Computed values

According to optB86b-vdW, SrCuSn2Si [I4mm] (on the lattice of SrPtSn2Si) has an electronic DOS in a window of about ±0.2 eV centered on the Fermi energy of 0.243 states/eV per atom.
At the DFT (r2SCAN) level, Rb2VF4 [I4/mmm] (+1% biaxial strain in the (001) plane) shows a highest zone-center phonon frequency of the computed cell of 485.2 cm⁻¹, a maximum local spin moment of 2.413 μ_B, a strain energy of 1.288 meV per atom and an average in-plane stress (σ_xx + σ_yy)/2 (tensile > 0) of 1.171 GPa.
At the MACE-MPA-0 (machine-learned potential) level, Sr2K2NiO2Te2 [I4/mmm] (remark: not the ground state) shows a C44 of 11.51 GPa, a Poisson's ratio (Hill) of 0.314, an aggregate compressional wave velocity V_P of 3.381 km/s, a S-wave velocity of the polycrystalline material of 1.760 km/s and an elastic Debye temperature θ_D of 198.9 K.
According to DFT (r2SCAN), Co4HfZrGe4 (cobalt hafnium zirconium germanide) [#65] has an avg. distance from Hf to its 16 NNs of 3.032 Å.